* Al3As2Sb (P3m1), under 2 GPa pressure: LDA theoretical direct band gap 0.398 eV
* SrAg2Se2 (P-3m1): B3LYP theoretical direct band gap 1.835 eV
* MgAg2GeS4 (P-42m), using the MgAg2SnS4 cell parameters: HSE06 theoretical direct band gap 1.824 eV
* CaMg3O2S2 (C2): DSH theoretical direct band gap 5.114 eV